With HSE06, we obtain for Y2RhPd (Fm-3m) a density of states within about 0.2 eV of the Fermi level of 0.420 states/eV per atom and a mean Fermi velocity of 8.024 10⁵ m/s.
Calculations on an Al4CuTi2(11-20) slab (#160) (thickness t = 4.2 Å) with HSE06 (remark: doubtful: the cells may differ in a second way, such as a distortion that only some of them made, so their differences needn't come from the stated change) yield a density of states within about 0.2 eV of the Fermi level of 0.545 states/eV per atom.
Calculations on a Mo2V(001) slab (#11) (thickness t = 14.9 Å) with HISS yield a density of states within about 0.2 eV of the Fermi level of 0.480 states/eV per atom.
Calculations on an Ag5ZrSc4(101) slab (#123) (thickness t = 9.9 Å) with r²SCAN+SOC yield a density of states within about 0.2 eV of the Fermi level of 0.998 states/eV per atom.
Calculations on the (100) surface of Zr2InAl (I-4m2) (8.3 Å film) with TM yield a density of states within about 0.2 eV of the Fermi level of 0.838 states/eV per atom.
Calculations on VTiGe (#129) with LDA yield a density of states within about 0.2 eV of the Fermi level of 0.592 states/eV per atom.
Calculations on NbW5Mo4 (P4/mmm) with HSE06 (remark: doubtful) yield a density of states within about 0.2 eV of the Fermi level of 0.421 states/eV per atom.
Calculations on a MoCrCN(11-20) slab (#156) (thickness t = 4.2 Å) with BEEF-vdW yield a density of states within about 0.2 eV of the Fermi level of 0.831 states/eV per atom.
With PBEsol, we obtain for SiSn (Fmmm) a density of states within about 0.2 eV of the Fermi level of 0.110 states/eV per atom.
Calculations on a Cu3Au-type SnPt3(311) slab (thickness t = 4.8 Å) with HSE06 yield a density of states within about 0.2 eV of the Fermi level of 0.416 states/eV per atom.
With HSE06, we obtain for Co2ZrP2 (#139) a density of states within about 0.2 eV of the Fermi level of 0.233 states/eV per atom, a spin polarisation near the Fermi level of -19.23 % and a largest spin moment on one atom of 0.885 μB.
With HISS, we obtain for GaAg2SrS4 (#121) a density of states within about 0.2 eV of the Fermi level of 0.315 states/eV per atom.